First-principles data

- amorphous HfOF2, reaction Hf(C2H5)2* + F* + Zn(C2H5)2(g) → Hf(C2H5)3* + ZnF(C2H5)(g) at a top Hf atom (originally bonded to 6 F), 1.39 nm² cell: ωB97M-V//r2SCAN+rVV10 (remark: not checked against measurements; one site of one small amorphous model) ligand-uptake reaction energy 1.61 eV
- MnCl₂ (101̄4) surface, reaction Mn(THF)* + THF(g) → Mn(THF)2* at a top Mn atom (originally bonded to 5 Cl), 1.58 nm² slab cell: RPBE//r2SCAN+rVV10 (remark: not checked against measurements; a state may be metastable) ligand-uptake reaction energy 0.55 eV